Simulation summary

According to BEEF-vdW, Li_{Ti} in r-TiAl2 (substituted fraction x = 1/8) has a ΔE_sub of 1.14 eV. According to SOGGA, Al_{In} in Cu3In [C2/m] (substituted fraction x = 1/8) (remark: doubtful: it includes the strain energy of another functional's geometry) has a ΔE_sub of -0.71 eV. At the DFT (LDA) level, Ca_{Bi} in tetragonal zircon BiVO4 [I41/amd] (substituted fraction x = 1/6) (remark: doubtful: it includes the strain energy of another functional's geometry) shows a ΔE_sub of -3.16 eV. According to DFT-r2SCAN, Bi substituting for Al in zinc-blende AlSb (1 in 27) (remark: doubtful) has a ΔE_sub of 1.74 eV. At the DFT-r2SCAN level, Ni_{Co} in Y2RuCo [P4/mmm] (substituted fraction x = 1/8) (remark: doubtful: the cells may be in different spin or electronic states, so their differences needn't come from the stated change) shows a ΔE_sub of -2.29 eV. According to DFT-HSE06, Sb_{P} (site 2 of 2) in ordered TaAs0.4P0.6 [P-6m2] (substituted fraction x = 1/9) (remark: doubtful: it includes the strain energy of another functional's geometry) has a ΔE_sub of 2.86 eV. According to DFT-HSE06, Mg_{Pb} (site 1 of 2) in Pb3O4 [Pbam] (substituted fraction x = 1/12) (remark: doubtful: it includes the strain energy of another functional's geometry) has a ΔE_sub of -0.41 eV. At the DFT-PBEsol level, Ag substituting for Au in Pt6AuGa [P4/mmm] (1 in 4) shows a ΔE_sub of -0.10 eV. At the r2SCAN+SOC level, Pt_{Au} (site 3 of 3) in Ba2AgAu4Sb3 [C222] (substituted fraction x = 1/12) (remark: doubtful: it includes the strain energy of another functional's geometry) shows a ΔE_sub of -0.44 eV. According to DFT (LDA), Cd_{Cr} in Na3CrH6 [R-3] (substituted fraction x = 1/7) (remark: doubtful: it includes the strain energy of another functional's geometry) has a ΔE_sub of 2.38 eV. According to PET-OMat-S (machine-learned potential), Mn_{V} in V2WFe [Fm-3m] (substituted fraction x = 1/16) has a ΔE_sub of 0.40 eV. At the mBEEF level, Sn substituting for As (site 2 of 2) in In4As3Sb [P-4m2] (1 in 12) (remark: doubtful: it includes the strain energy of another functional's geometry) shows a ΔE_sub of 1.38 eV. At the DFT-PBEsol level, S substituting for Sb (next to 1 In and 5 Sn) in InSn2Sb3 [I4/mmm] (1 in 15) shows a ΔE_sub of -0.62 eV. According to MACE-MPA-0 (machine-learned potential), Cu_{Ti} in β-Ti3Au (substituted fraction x = 1/24) has a ΔE_sub of 0.84 eV. At the DFT-HSE06 level, Bi_{Ni} in B20 NiSi (substituted fraction x = 1/16) (remark: doubtful: it includes the strain energy of another functional's geometry) shows a ΔE_sub of 5.78 eV. According to MS0, a vanadium atom occupying a Mn lattice site in β-Mn3Al9Si (substituted fraction x = 1/6) has a ΔE_sub of 0.24 eV. At the DFT-HSE06 level, Bi substituting for Pb in PtPb2 [I4/mcm] (1 in 16) (remark: doubtful: it includes the strain energy of another functional's geometry) shows a ΔE_sub of -0.02 eV. At the DFT-HSE06 level, Nb substituting for Hf in SrHfO3 [R-3c] (1 in 6) shows a ΔE_sub of 3.12 eV. At the BEEF-vdW level, I_{Te} (site 2 of 4) in BaCu6SeTe6 [P2] (substituted fraction x = 1/12) (remark: doubtful: it includes the strain energy of another functional's geometry) shows a ΔE_sub of -0.38 eV. According to DFT-PBEsol, Sb_{Ge} in HfRu2Ge [Fm-3m] (substituted fraction x = 1/8) has a ΔE_sub of 1.09 eV. According to DFT-HSE06, Co_{Si} (site 4 of 5) in SiC [P3m1] (substituted fraction x = 1/20) has a ΔE_sub of 3.96 eV. According to TM, Sn substituting for Al in ZrNbAlC [P-3m1] (1 in 8) (remark: doubtful: it includes the strain energy of another functional's geometry) has a ΔE_sub of -0.74 eV. According to DFT-PBEsol, Fe_{Mn} in SrMnNiAs2 [I-4m2] (substituted fraction x = 1/5) has a ΔE_sub of 0.17 eV. At the DFT (LDA) level, Si_{Ga} (next to 1 P and 3 Sb) in Ga4Al2P3Sb3 [Pm] (substituted fraction x = 1/8) (remark: doubtful: it includes the strain energy of another functional's geometry) shows a ΔE_sub of 0.92 eV. At the DFT-r2SCAN level, As_{N} (5-fold site) in hexagonal Mg3BN3 (substituted fraction x = 1/24) shows a ΔE_sub of 3.11 eV. According to DFT-r2SCAN, Mg_{Au} in CaAuBi [Cmc21] (substituted fraction x = 1/8) has a ΔE_sub of 0.70 eV. At the DFT-HSE06 level, Cu_{Co} in Co4B6O13 [I-43m] (substituted fraction x = 1/8) (remark: not the ground state; doubtful: it includes the strain energy of another functional's geometry) shows a ΔE_sub of 2.57 eV. At the MS-B86bl level, P_{S} (site 3 of 5) in ordered Zr0.6Ti0.4S2 [P-1] (substituted fraction x = 1/20) (remark: doubtful: it includes the strain energy of another functional's geometry) shows a ΔE_sub of 2.69 eV. According to r2SCAN+D4, Au_{Mg} in SrMg2H6 [P-31m] (substituted fraction x = 1/6) (remark: doubtful: it includes the strain energy of another functional's geometry) has a ΔE_sub of 2.55 eV. According to DFT-HSE06, Hf_{Ti} in Ti2VO5 [C2/c] (substituted fraction x = 1/8) (remark: doubtful: it includes the strain energy of another functional's geometry) has a ΔE_sub of -0.76 eV. According to DFT-HSE06, Tl_{In} in Rh3In [I4/mmm] (substituted fraction x = 1/8) (remark: doubtful: it includes the strain energy of another functional's geometry) has a ΔE_sub of 1.22 eV. According to SevenNet-0 (machine-learned potential), As substituting for Te in CuZn2GaTe4 [I-42m] (1 in 20) has a ΔE_sub of 0.66 eV.